Simulation summary

| formula | symmetry | system | functional | remark | result | experiment |
|---|---|---|---|---|---|---|
| LiSbO2 | Pbcn | - | r2SCAN+rVV10 | - | net magnetic moment 0.00 μB per atom | - |
| WSc2C2N | No. 164 | - | revTPSS | - | density 7.78 g/cm³; states at Fermi level 0.30 per eV per atom | - |
| Sc2Ge2O7(331) slab | No. 227 | - | r2SCAN+rVV10 | may be polar | surface energy 1.84 J/m² | - |
| ZrYBaRb3Sb4 | No. 1 | - | DFT (r2SCAN) | - | net magnetic moment 0.00 μB per atom | - |
| GaBe2CuTe4 | No. 82 | - | DD-RSH-CAM with spin-orbit coupling | - | computed band gap 1.56 eV | - |
| Rb3ReO5 | P212121 | - | DFT (r2SCAN) | - | density 4.10 g/cm³; energy above competing phases 60 meV/atom; cohesive energy 4.57 eV/atom | - |
| Mn2SiO4 | No. 227 | - | r2SCAN+U | - | shear modulus 80 GPa; Young's modulus 209 GPa | Mn2SiO4 (Pnma): shear modulus 54.5 GPa (300 K, isotropic average) |
| Al3Os2MnGe2(110) slab | No. 123 | - | DFT (r2SCAN) | - | work function 4.61 eV | - |
| Ga2HgSiAs4 | No. 82 | - | DFT (r2SCAN) | - | volume 23.4 Å³ per atom | - |
| Zn3MgSe4 | No. 215 | - | hybrid DFT (HSE06) | - | computed least direct gap 2.64 eV | - |
| AlCu2BSe4 | No. 82 | - | DFT (r2SCAN) | - | lattice thermal conductivity in its best direction at 300 K by the Boltzmann equation in r2SCAN 5.37 W/(m K) | - |
| AgGe2SbTe4 | No. 160 | - | hybrid DFT (HSE06) | - | computed band gap 0.39 eV | - |
| ZrSnTe3 | R-3 | - | phonons at Γ and the response to a field (r2SCAN+rVV10) | - | static permittivity, as AMSET was given it 58.5; polar phonon's effective energy 19 meV | - |
| Au6Cs2Br(11-21) slab | No. 147 | - | r2SCAN+rVV10 | - | surface energy 0.63 J/m² | - |
| CuAgAsP3 | P21/c | - | phonons at Γ and the response to a field (r2SCAN+rVV10) | - | static permittivity, as AMSET was given it 16.5; polar phonon's effective energy 10 meV | - |
| TlGaO2 | R32 | - | r2SCAN+rVV10 | - | shear modulus 24.3 GPa; Young's modulus 65.8 GPa | - |
| TaSi2(001) slab | No. 139 | - | DFT (PBEsol) | - | surface energy 2.14 J/m² | - |
| Al2MgSiO6 | No. 146 | temperature: 300, grain: 20 | hybrid DFT (HSE06) | - | lattice thermal conductivity in its best direction at 300 K by the Boltzmann equation in HSE06 24.67 W/(m K); mean lattice thermal conductivity with one isotope of each element at 300 K by the Boltzmann equation in HSE06 22.70 W/(m K); share of the heat-carrying phonons' scattering that is by four-phonon collisions at 300 K by the Boltzmann equation in HSE06 2.3 %; free path beyond which half of the heat is carried at 300 K by the Boltzmann equation in HSE06 57.1 nm; lattice thermal conductivity along a at 300 K by the Boltzmann equation in HSE06 21.43 W/(m K); lattice thermal conductivity along b at 300 K by the Boltzmann equation in HSE06 21.43 W/(m K) | - |
| TiTe5 | No. 63 | - | r2SCAN+rVV10 | - | shear modulus 11 GPa; Young's modulus 30 GPa | - |
| Hf2TiB4N | R-3m | - | DFT (r2SCAN) | - | bulk modulus 262 GPa | - |
| MnP-type PdGe | Pnma | - | DFT (r2SCAN) | - | net magnetic moment 0.00 μB per atom | - |
| FeAlN2 | P-4m2 | - | hybrid DFT (HSE06) | - | mean linear thermal expansion at 300 K in the full quasi-harmonic approximation by HSE06 3.1 10⁻⁶/K; share of the positive part of the expansion at 300 K that modes with a negative Grüneisen parameter cancel, by HSE06 5 % | - |
| MgLi2SiTe4 | No. 82 | - | hybrid DFT (HSE06) | - | computed least direct gap 2.65 eV | - |
| IrLaCa3 | No. 221 | - | DFT (r2SCAN) | - | width of the hyperbolic range of photon energy 0.00 eV; chroma C* 6; lightness L* 77; redness a* 0.00; yellowness b* -6; least plasma energy over polarisations 2.33 eV | - |